Rb2PbSe2 in Ibam, #72
functional: LAK
remark: doubtful: it includes the strain energy of another functional's geometry
E_f: -1.03 eV per atom

MgCdSn4O6 in Pm, #6
functional: GGA-PBEsol
E_f: -1.40 eV per atom

Mn6Si in R-3m, #166
functional: GGA-PBEsol
E_f: -0.19 eV per atom

Bi3GaS3Te3 in Pm, #6
functional: rev-vdW-DF2
E_f: -0.34 eV per atom

HgGa2Te2Se2 in P1, #1
functional: rSCAN
remark: doubtful: it includes the strain energy of another functional's geometry
E_f: -0.50 eV per atom

Sr2ScIn3O8 in R-3m
functional: GGA-PBEsol
E_f: -2.33 eV per atom

Y8AsP3Sb4 in I4/mmm, #139
functional: BEEF-vdW
remark: doubtful: it includes the strain energy of another functional's geometry
E_f: -1.28 eV per atom

SrCa3V2O8 in Amm2, #38
functional: r2SCAN meta-GGA
E_f: -3.09 eV per atom